{"compound": "Ta3Ir2PdGaAl2", "space_group": "Amm2", "method": "r2SCAN meta-GGA", "ΔH_f [eV per atom]": -0.6}
{"compound": "ordered Pt2AgSe1.5S1.5", "space_group": "P3m1", "method": "r2SCAN meta-GGA", "ΔH_f [eV per atom]": -0.4}
{"compound": "CuCoSnS4", "space_group": "Imma", "method": "PET-OMat-S (machine-learned potential)", "ΔH_f [eV per atom]": -0.4}
{"compound": "Mg2SiTe4", "space_group": "I-42m", "method": "WC", "ΔH_f [eV per atom]": -0.4}